First-principles data

Q: What does DFT (r2SCAN) give for VMo3N4 (space group P63mc)?
A: The net magnetic moment μ is 0.0 μ_B/atom.

Task: estimate the DFT (r2SCAN) result for Ba8MgCr2TiRu4O24 (space group P4/mmm).
Answer: net magnetic moment μ 0.1 μ_B/atom